First-principles data

HSE gives Ti₄N₂O₅ (space group I4cm) a calculated band gap of 2.72 eV.
HSEsol predicts that WVS2Se2 (space group P-6m2) has a largest spin moment on one atom of 1.185 μB.
mBJ gives Sr2AuAsO6 (space group C2/m) (-1.5% biaxial strain in the (010) plane) a mean electron mass of 2.63 electron masses.
GGA-PBEsol gives orthorhombic CaVO3 (space group Pnma) an energy of formation of -2.85 eV per atom.
PET-MAD-S 1.6 (machine-learned potential) gives RbCuGeF₆ (space group P312) (remark: without LO-TO splitting) a top optical phonon of 586 cm⁻¹.
PET-OMat-S (machine-learned potential) predicts that CsRb₃Cu₂Sn₂ (space group Pm) (-0.5% (010) biaxial strain) has a volume of 41.1 Å³ per atom.
GGA-PBEsol predicts that InGa₃N₃Sb (space group P3m1) has a lowest optical phonon at the zone centre (negative if imaginary) of 31.04 cm⁻¹.
MACE-MPA-0 (machine-learned potential) gives TaCo₄ (space group I4/m) (remark: doubtful: it relaxed to a cell whose proportions differ from the given one's by over 8%) an elastic constant C44 of 127.1 GPa, a Poisson's ratio (Hill average) of 0.312, a longitudinal speed of sound in a polycrystal of 5.396 km/s, a transverse speed of sound in a polycrystal of 2.822 km/s and an elastic Debye temperature of 410.0 K.
r²SCAN gives Ag₇Cu (space group C2/m) an energy of formation of 0.04 eV per atom.
GGA-PBEsol predicts that SrAuAs (space group P6̄m2) (+1.6% (0001) biaxial strain) has a calculated band gap of 0.00 eV.
GGA-PBEsol predicts that Zn₃CdHgSeTe₄ (space group Pm) (ε_[010] = +1.5%, uniaxial) has an energy relative to the unstrained cell of 0.582 meV/atom and a uniaxial stress, positive in tension of 0.602 GPa.
TASK gives Li₃MoO₃H₃ (space group R3) (remark: doubtful) a mean electron mass of 4.05 electron masses.
DFT-LDA predicts that ordered In₀.₆Sc₀.₄N (space group C2/m) has a mean electron mass of 0.18 electron masses.
SevenNet-0 (machine-learned potential) predicts that Ir₃AgCu₄ (space group Cm) has a volume of 13.8 Å³ per atom.
GGA-PBEsol gives Au2In3Bi2 (space group Fmm2) a density of states within about 0.2 eV of the Fermi level of 0.442 states/eV per atom.
vdW-DF-C09 gives Nb₄W₂Mo₃ (space group P3̄m1) (remark: doubtful: it includes the strain energy of another functional's geometry) an energy of formation of -0.09 eV per atom.